tetragonal FePt (100) on top of rhombohedral LaAlO3 (10-14) | r2SCAN+rVV10 with HSE06 band edges (remark: this method failed a lab check: a barrier's change between two metals on one substrate) | electron injection barrier: 1.58 eV | hole injection barrier: 3.67 eV
tetragonal TiAl (110) on top of orthorhombic Sr2Ta2O7 (010) | r2SCAN+rVV10 with HSE06 band edges (remark: this method failed a lab check: a barrier's change between two metals on one substrate) | electron injection barrier: -0.00846 eV | hole injection barrier: 4.37 eV
Ga2AsSb (001) covered by VSi2 | r2SCAN with HSE06 band edges (remark: this method failed a lab check: a barrier's change between two contacts on one III–V crystal; this method failed a lab check: a barrier's change between two nitrides or other such compounds on Si or Ge) | electron injection barrier: 0.155 eV | hole injection barrier: 0.256 eV
orthorhombic SrSn (010) on top of trigonal Er2O2Se (0001) | r2SCAN+rVV10 with HSE06 band edges (remark: this method failed a lab check: a barrier's change between two metals on one substrate; 4f levels left out) | electron injection barrier: 0.299 eV | hole injection barrier: 2.67 eV
cubic HfC (100) on top of tetragonal BAsO4 (100), coincidence cell 2 | r2SCAN+rVV10 with HSE06 band edges (remark: this method failed a lab check: a barrier's change between two metals on one substrate) | electron injection barrier: 0.339 eV | hole injection barrier: 6.41 eV
InP (001) covered by Pt | r2SCAN with HSE06 band edges (remark: this method failed a lab check: a barrier's change between two contacts on one III–V crystal; this method failed a lab check: a barrier's change between two nitrides or other such compounds on Si or Ge) | electron injection barrier: 0.435 eV | hole injection barrier: 0.901 eV; vs experiment: Pt on InP: Schottky barrier for electrons = 0.54 eV (300 K, n-type), Schottky barrier for holes = 0.74 eV (p-type)
Ca5Ge3 on Ge(001) | r2SCAN with HSE06 band edges | electron injection barrier: 0.377 eV | hole injection barrier: 0.276 eV
hexagonal Ti (0001) on top of orthorhombic SrCaGe (100) | r2SCAN+rVV10 with HSE06 band edges (remark: this method failed a lab check: a barrier's change between two metals on one substrate) | electron injection barrier: 0.0653 eV | hole injection barrier: 0.791 eV
LaSi2 on Ge(110) | r2SCAN with HSE06 band edges | electron injection barrier: 0.658 eV | hole injection barrier: -0.00490 eV
fcc Pd (111) on top of cubic CdS (111)A | r2SCAN+rVV10 with HSE06 band edges (remark: this method failed a lab check: a barrier's change between two metals on one substrate) | electron injection barrier: 1.00 eV | hole injection barrier: 1.11 eV; vs experiment: Pd on CdS: Schottky barrier for electrons = 0.62 eV (300 K, n-type; average where reported values spread)
Zn (0001) in contact with LiNbO3 (11−20) (lithium niobate structure) | r2SCAN+rVV10 with HSE06 band edges | electron injection barrier: 0.585 eV
Ru on AlAs(110) | r2SCAN with HSE06 band edges (remark: this method failed a lab check: a barrier's change between two contacts on one III–V crystal; this method failed a lab check: a barrier's change between two nitrides or other such compounds on Si or Ge) | electron injection barrier: 0.564 eV | hole injection barrier: 1.43 eV
monolayer SnS2 on Mo(100) | r2SCAN+rVV10 with HSE06 band edges (remark: the sheet didn't stay whole; this method failed a lab check: a barrier's change between two contacts, against spectra) | electron injection barrier: 0.609 eV | hole injection barrier: 1.85 eV
fcc Al (111) on top of trigonal SrZn2P2 (0001), coincidence cell 4 | r2SCAN+rVV10 with HSE06 band edges (remark: this method failed a lab check: a barrier's change between two metals on one substrate) | electron injection barrier: 0.605 eV | hole injection barrier: 0.841 eV
Ga2AsSb (001) covered by Rh | r2SCAN with HSE06 band edges (remark: this method failed a lab check: a barrier's change between two contacts on one III–V crystal; this method failed a lab check: a barrier's change between two nitrides or other such compounds on Si or Ge) | electron injection barrier: 0.215 eV | hole injection barrier: 0.197 eV
InAs (110) covered by TiAl | r2SCAN with HSE06 band edges (remark: this method failed a lab check: a barrier's change between two contacts on one III–V crystal; this method failed a lab check: a barrier's change between two nitrides or other such compounds on Si or Ge) | electron injection barrier: -0.463 eV | hole injection barrier: 0.712 eV
P4/mmm FePd(101) on Fm-3m Mg2Ge(111) | r2SCAN+rVV10 with HSE06 band edges (remark: this method failed a lab check: a barrier's change between two metals on one substrate) | electron injection barrier: -0.00147 eV | hole injection barrier: 0.423 eV
Pm-3m NbRh3(100) on I4/mmm Ba3In2O6(001) | r2SCAN+rVV10 with HSE06 band edges (remark: this method failed a lab check: a barrier's change between two metals on one substrate) | electron injection barrier: 0.313 eV | hole injection barrier: 1.80 eV
CdZnTe2 (001) covered by HfN | r2SCAN with HSE06 band edges (remark: this method failed a lab check: a barrier's change between two contacts on one III–V crystal; this method failed a lab check: a barrier's change between two nitrides or other such compounds on Si or Ge) | electron injection barrier: 0.937 eV | hole injection barrier: 0.540 eV
tetragonal TiAl3 (112) on top of tetragonal Bi2O2Se (112) | r2SCAN+rVV10 with HSE06 band edges (remark: this method failed a lab check: a barrier's change between two metals on one substrate) | electron injection barrier: -0.547 eV | hole injection barrier: 1.50 eV
rhombohedral Bi (01-15) on top of tetragonal Bi2O2Se (101) | r2SCAN+rVV10 with HSE06 band edges (remark: this method failed a lab check: a barrier's change between two metals on one substrate) | electron injection barrier: 0.00345 eV | hole injection barrier: 0.945 eV
Ni(001) on Ca-ended CaSnO3(010) (orthorhombic perovskite structure) | r2SCAN+rVV10 with HSE06 band edges | electron injection barrier: 0.628 eV
bcc Cs (110) on top of β-PbF2 (110) | r2SCAN+rVV10 with HSE06 band edges (remark: this method failed a lab check: a barrier's change between two metals on one substrate) | electron injection barrier: 0.809 eV | hole injection barrier: 4.62 eV
fcc Pt (111) on top of tetragonal CdSnAs2 (110) | r2SCAN+rVV10 with HSE06 band edges (remark: this method failed a lab check: a barrier's change between two metals on one substrate) | electron injection barrier: -0.430 eV | hole injection barrier: 0.621 eV
InGaAs2 (110) covered by Cu | r2SCAN with HSE06 band edges (remark: this method failed a lab check: a barrier's change between two contacts on one III–V crystal; this method failed a lab check: a barrier's change between two nitrides or other such compounds on Si or Ge) | electron injection barrier: 0.0106 eV | hole injection barrier: 0.508 eV
Ni(001) on TiO2(101) (anatase structure) | r2SCAN+rVV10 with HSE06 band edges | electron injection barrier: 0.219 eV; vs experiment: Ni on TiO2 (rutile): Schottky barrier for electrons = 1.1 eV (film, 298 K, effective barrier, thermally grown oxide on Ti, current-voltage)
R-3m Sb(0001) on P-3m1 MgI2(0001) | r2SCAN+rVV10 with HSE06 band edges (remark: this method failed a lab check: a barrier's change between two metals on one substrate) | electron injection barrier: 1.23 eV | hole injection barrier: 2.91 eV
fcc Pt (111) on top of cubic Si (111) | r2SCAN+rVV10 with HSE06 band edges (remark: this method failed a lab check: a barrier's change between two metals on one substrate) | electron injection barrier: 0.742 eV | hole injection barrier: 0.374 eV; vs experiment: Pt on Si: Schottky barrier for electrons = 0.9 eV (n-type Si), Schottky barrier for holes = 0.25 eV (300 K, p-type)
P213 CoSi(111) on P63mc AlN(0001)A | r2SCAN+rVV10 with HSE06 band edges (remark: this method failed a lab check: a barrier's change between two metals on one substrate) | electron injection barrier: 2.67 eV | hole injection barrier: 2.98 eV
cubic YB12 (111) on top of rhombohedral Al2O3 (01-12) | r2SCAN+rVV10 with HSE06 band edges (remark: this method failed a lab check: a barrier's change between two metals on one substrate) | electron injection barrier: 3.38 eV | hole injection barrier: 4.82 eV
cubic MgAg (110) on top of tetragonal CsAgO (110) | r2SCAN+rVV10 with HSE06 band edges (remark: this method failed a lab check: a barrier's change between two metals on one substrate) | electron injection barrier: 0.351 eV | hole injection barrier: 2.38 eV
fcc Al (111) on top of orthorhombic Si2N2O (100) | r2SCAN+rVV10 with HSE06 band edges (remark: this method failed a lab check: a barrier's change between two metals on one substrate) | electron injection barrier: 3.39 eV | hole injection barrier: 3.26 eV